Task: estimate the r2SCAN result for hexagonal diamond Si [P63/mmc].
Answer: attenuation length at a wavelength of 30.4 nm from time-dependent DFT 250.5 nm, attenuation length at a wavelength of 58.4 nm from time-dependent DFT 92.5 nm, TDDFT reflectance at 30.4 nm 0.17 % and TDDFT reflectance at 58.4 nm 5.6 %

Task: estimate the HSE06 result for ZnGa4ON4 [P3m1].
Answer: theoretical direct gap E<sub>g</sub>^dir 2.01 eV and theoretical band gap including spin-orbit coupling 2.00 eV

Task: estimate the HSE06 result for triclinic In<sub>3</sub>Ga<sub>3</sub>TeSe<sub>5</sub>Cl<sub>6</sub> [P1, triclinic].
Answer: theoretical direct gap E<sub>g</sub>^dir 3.29 eV, ρ 3.75 g/cm^3 and energy relative to competing phases 14 meV atom⁻¹

Task: estimate the r2SCAN result for Na2CuAsSe2S2 [C2].
Answer: ρ 3.61 g/cm^3, energy relative to competing phases 34 meV atom⁻¹ and cohesive energy 3.13 eV/atom